Computed values

With WC, we obtain for the (11-20) face of Co-Pd compound CoPd (R-3m) (8.0 Å thick) (remark: doubtful: it includes the strain energy of another functional's geometry) a surface energy of 2.01 J/m2.
With GGA-PBE, we obtain for the (110) surface of L10 NiPt (P4/mmm) (7.7 Å film) a surface energy of 2.02 J/m2.
Calculations on Rb substituting for Cs in CsFe2SiAs (I4mm) (1 in 5) with GGA-PBEsol yield a density of states within about 0.4 eV of the Fermi level of 0.804 states/eV per atom, a spin polarisation near the Fermi level of -61.91 %, a net spin moment of the cell of 11.54 μB and a largest spin moment on one atom of 1.353 μB.
With DFT-LDA, we obtain for the (1 0 0) face of indium gallium phosphide (In2GaP3) (Imm2) (6.0 Å thick) a computed smallest direct gap of 0.877 eV.
With r2SCAN+rVV10, we obtain for a Sb substitutional on Bi (site 1 of 2) in bismuth selenide (Bi3Se4) (R-3m) (substitution level 1/12) (remark: doubtful: it includes the strain energy of another functional's geometry) a substitution energy of 0.40 eV.
Calculations on the (1 0 0) face of ordered Al0.75In0.25 (I4/mmm) (8.4 Å thick) with GGA-PBE yield a density of states within about 0.2 eV of the Fermi level of 0.465 states/eV per atom.
With GGA-PBEsol, we obtain for a neutral Cu monovacancy in Sr3Sc2Cu2O5S2 (I4/mmm) (28-atom host supercell) (remark: doubtful: the moment doesn't fit the electron count, so bands are partly filled on this k-mesh) a net spin moment of the cell of 0.689 μB and a largest spin moment on one atom of 0.105 μB.
Calculations on a two-dimensional crystal of ZnI2O6 (P3) (number of layers: 1) with HSE06@PBE yield a computed smallest direct gap of 5.148 eV.
Calculations on the (11-20) surface of SnSi2 (P3m1) (8.2 Å film, hydrogen-capped) with HSE06@PBE yield a computed band gap of 1.77 eV.
Calculations on an O substitutional on C in Ti2CN (Pmm2) (x_O = 12.5%) with r²SCAN yield a lattice constant a of 2.690 Å, a lattice constant b of 2.959 Å, a lattice constant c of 5.128 Å, a mean distance from the doped site to its 6 nearest neighbours of 2.216 Å and a change in volume per atom of -0.542 %.
With MEAM (force field), we obtain for the Co-Pd compound Co6Pd (C2/m) a volume of 11.8 Å³/atom.
With r²SCAN, we obtain for rhombohedral antimony a density of states within about 0.4 eV of the Fermi level of 0.148 states/eV per atom.